Calculations on trigonal CoNi₄Cu₃(11-20) surface (#156) (slab thickness = 6.2 Å) with r2SCAN yield an E_vac − EF of 4.47 eV.
With PBEsol, we obtain for orthorhombic CoNiGe(1 1 0) surface (#26) (slab thickness = 10.0 Å) a total magnetic moment per atom of 0.19 μ_B/atom.
Calculations on the (110) surface of TaAuAg (P4/nmm) (8.1 Å film) with HISS yield an E_vac − EF of 4.34 eV.
With PET-OMAD-S (machine-learned potential), we obtain for trigonal CuPdAu₇ (#149) a VRH shear modulus G of 27.74 GPa, an aggregate Young's modulus Y (VRH) of 78.82 GPa, a frequency of the highest optical mode at Γ in the computed cell of 173.8 1/cm, a Pd₂Au₇–Cu₂Au₇ mixing energy (P-31m endmembers as reference) of -5.375 meV per atom, a VRH Poisson's ratio of 0.421 and an isotropic aggregate VP of 3.383 km/s.